DFT results

In₂GaAl₃N₆ [#6], neutral N self-interstitial (Nᵢ), 24-atom cell
functional: PBEsol+D3
computed E_gap (HOMO-LUMO): 0.119 eV

Pt₃TeSe₅ [#146]
functional: rVV10
elastic stiffness constant C33: 42.24 GPa
elastic stiffness constant C44: 25.27 GPa
Hill-averaged Poisson ratio: 0.266

Sc₄IrCu₂In [#166]
functional: PBEsol
lowest zone-center optical phonon frequency (negative if imaginary): 61.29 cm⁻¹

Cs2CrF6, (110) film, about 13 Å thick, with Br for the outermost F
functional: HSE12
magnetization M: 0.3 μ_B/atom

NaC₄N₃ (sodium tricyanomethanide) [#2], substitutional O impurity at the N site (O_N) (site 1 of 3), 1 in 18
functional: MS-B86bl
remark: doubtful: it includes the strain energy of another functional's geometry
ΔE_sub: -1.1 eV

SrScSb [P4/nmm], (100) surface, 4.5 Å film
functional: WC
remark: doubtful: it includes the strain energy of another functional's geometry
surface energy σ: 1.0 J/m2

(112̄0)-oriented Ga₃BN₃P surface [#156], 7.9 Å film
functional: r²SCAN+rVV10
IP: 5.2 eV

Hf₅TiC₆ [#123], substitutional Zr impurity at the Hf site (Zr_Hf) (site 3 of 3), 1 in 20
functional: r2SCAN
N(E) within ~0.4 eV of EF: 0.130 states/eV per atom

BaRh3Ge2 [P6/mmm], Y substituting for Ba, 1 in 6
functional: r2SCAN
N(E) within ~0.4 eV of EF: 0.339 states/eV per atom

La₆RuNi₄Al₃Sn [#187], neutral Ru-on-Al antisite defect (Ru_Al), 30-atom cell
functional: PBEsol
remark: doubtful: the average over energy may be far from the value at the Fermi level itself, and can even change the other way
N(E) within ~0.4 eV of EF: 0.855 states/eV per atom

Hf₂TiSiC₄ [#156]
functional: optB88-vdW
hole effective mass mh* harmonically averaged over directions: 3.138 m0

ordered CuBSTe₀.₅Se₀.₅ [#5]
functional: HSE06
computed energy gap: 2.2 eV